crystal; symmetry; system; method; remark; result; experiment
Y3In4; R-3; neutral Y vacancy, 28-atom cell; r2SCAN meta-GGA; -; density of states within about 0.4 eV of the Fermi level 0.569 states/eV per atom; -
tetragonal Zr2GaSb3; P-4m2, No. 115; -; r2SCAN meta-GGA; -; density of states within about 0.4 eV of the Fermi level 0.343 states/eV per atom; -
cubic ZrSc3N4; Pm-3m, No. 221; P at the N position (P_{N}) (next to 6 Sc), substitution level 1/16; DFT-LDA; -; density of states within about 0.4 eV of the Fermi level 0.162 states/eV per atom; -
monoclinic TiVW4N6; Pm, No. 6; S at the N position (S_{N}) (site 4 of 6), substitution level 1/12; DFT-LDA; -; density of states within about 0.4 eV of the Fermi level 0.455 states/eV per atom; -
trigonal Nb2Si3C5; P3m1, No. 156; Ge at the C position (Ge_{C}) (site 3 of 5), substitution level 1/20; HSEsol+SOC; -; density of states within about 0.4 eV of the Fermi level 0.257 states/eV per atom; -
rhombohedral Hf4N3; R3m, No. 160; -; rev-vdW-DF2; doubtful: the average over energy may be far from the value at the Fermi level itself, and can even change the other way; density of states within about 0.4 eV of the Fermi level 0.416 states/eV per atom; -
trigonal BaSrZn2SiSn; P3m1, No. 156; -; HSE06 hybrid DFT; -; density of states within about 0.4 eV of the Fermi level 0.223 states/eV per atom; -
tetragonal Ba2SrCa; P4mm, No. 99; Cs at the Ba position (Cs_{Ba}) (next to 8 Ba, 4 Ca and 2 Sr), substitution level 1/16; r²SCAN+SOC; -; density of states within about 0.4 eV of the Fermi level 1.339 states/eV per atom; -
cubic Sr2TiCrO6; Fm-3m, No. 225; -; r2SCAN meta-GGA; -; "density of states within about 0.4 eV of the Fermi level 0.293 states/eV per atom; spin polarisation near the Fermi level 99.79 %; largest spin moment on one atom 2.007 μB"; -
orthorhombic Ni5Al3; Cmmm, No. 65; Fe at the Al position (Fe_{Al}) (next to 4 Al and 8 Ni), substitution level 1/12; HSE06 hybrid DFT; -; "density of states within about 0.4 eV of the Fermi level 0.284 states/eV per atom; spin polarisation near the Fermi level 5.17 %; net spin moment of the cell 4.171 μB; largest spin moment on one atom 3.356 μB"; -
tetragonal TiRuIrSn; I-4m2, No. 119; Zn at the Sn position (Zn_{Sn}), substitution level 1/8; r2SCAN meta-GGA; -; density of states within about 0.4 eV of the Fermi level 0.356 states/eV per atom; -
orthorhombic HfSc17Ge6N6; Amm2, No. 38; -; BEEF-vdW; -; density of states within about 0.4 eV of the Fermi level 0.674 states/eV per atom; -
orthorhombic RuNiCu2Al4; Amm2, No. 38; neutral Ni-on-Ru antisite defect (Ni_{Ru}), periodic cell with 32 atoms; vdW-DF3-opt2; -; density of states within about 0.4 eV of the Fermi level 0.330 states/eV per atom; -
trigonal Ta3Nb4C3N4; P3m1, No. 156; -; DFT-LDA; -; density of states within about 0.4 eV of the Fermi level 0.459 states/eV per atom; -
Ru5Si3; P63/mcm; -; r²SCAN+SOC; -; density of states within about 0.4 eV of the Fermi level 0.651 states/eV per atom; -
cubic Ag7Sn; Fm-3m, No. 225; -; MS-PBEl; doubtful; density of states within about 0.4 eV of the Fermi level 0.289 states/eV per atom; -
TaPd2; Immm; Sn substituting for Pd, 1 in 18; HSE06 hybrid DFT; -; density of states within about 0.4 eV of the Fermi level 0.412 states/eV per atom; -
HfSe3; P21/m; Mg substituting for Hf, 1 in 8; r²SCAN+rVV10; doubtful; density of states within about 0.4 eV of the Fermi level 0.239 states/eV per atom; -
monoclinic FeCoNi4; Pm, No. 6; -; BEEF-vdW; -; "density of states within about 0.4 eV of the Fermi level 0.964 states/eV per atom; spin polarisation near the Fermi level -63.53 %; largest spin moment on one atom 2.724 μB"; -
monoclinic Ti3VGeSi7; P2, No. 3; neutral Ti monovacancy (v_{Ti}) (next to 10 Si), periodic cell with 36 atoms; HSE06 hybrid DFT; -; density of states within about 0.4 eV of the Fermi level 0.315 states/eV per atom; -
cubic MoW3; Fm-3m, No. 225; -; SG4; -; "density of states within about 0.4 eV of the Fermi level 0.508 states/eV per atom; shear modulus (Hill average) 151.8 GPa; Young's modulus (Hill average) 392.5 GPa; energy of mixing from Mo and W in the Im-3m structure -5.024 meV/atom; Poisson's ratio (Hill average) 0.293; longitudinal speed of sound in a polycrystal 5.493 km/s"; -
UAs; Fm-3m; -; r2SCAN meta-GGA; -; "density of states within about 0.4 eV of the Fermi level 1.463 states/eV per atom; spin polarisation near the Fermi level 69.24 %; largest spin moment on one atom 2.320 μB"; ordered moment 1.93 μB (rock-salt, for U, antiferromagnetic phase between 66 and 128 K, neutron diffraction)
PtNi3Zn4; Pmmm; -; r2SCAN meta-GGA; -; density of states within about 0.4 eV of the Fermi level 0.325 states/eV per atom; -
hexagonal TaSe2; P-6m2, No. 187; Ga at the Ta position (Ga_{Ta}) (site 1 of 3), 25% Ga doping; r²SCAN+D3(BJ); -; density of states within about 0.4 eV of the Fermi level 0.621 states/eV per atom; -
hexagonal Ti5Rh3; P6_3/mcm, No. 193; -; HSE12s; -; density of states within about 0.4 eV of the Fermi level 0.914 states/eV per atom; -
CuFe2S3; Pnma; neutral H interstitial, 24-atom cell; HSE06 hybrid DFT; doubtful: the cells may be in different spin or electronic states, so their differences needn't come from the stated change; density of states within about 0.4 eV of the Fermi level 0.128 states/eV per atom; -
hexagonal BaNi2Al9; P6/mmm, No. 191; Sn at the Al position (Sn_{Al}) (2-fold site), substitution level 1/18; HSE06 hybrid DFT; -; density of states within about 0.4 eV of the Fermi level 0.322 states/eV per atom; -
hexagonal Hf6RuAl2; P-62m, No. 189; neutral Al monovacancy (V_{Al}), periodic cell with 27 atoms; r2SCAN meta-GGA; -; density of states within about 0.4 eV of the Fermi level 0.945 states/eV per atom; -
tetragonal Co2ZrSi2; I4/mmm, No. 139; Hf at the Co position (Hf_{Co}), substitution level 1/10; DFT-LDA; -; density of states within about 0.4 eV of the Fermi level 0.583 states/eV per atom; -
rhombohedral Hf6C5; R-3m, No. 166; neutral Hf monovacancy (V_{Hf}) (site 3 of 3), periodic cell with 33 atoms; AM05; -; density of states within about 0.4 eV of the Fermi level 0.331 states/eV per atom; -
Pt2Ge; Pnma; -; GGA-PBEsol; -; density of states within about 0.4 eV of the Fermi level 0.245 states/eV per atom; -
monoclinic Ba4AgP; P2/m, No. 10; -; DFT-LDA; -; density of states within about 0.4 eV of the Fermi level 0.847 states/eV per atom; -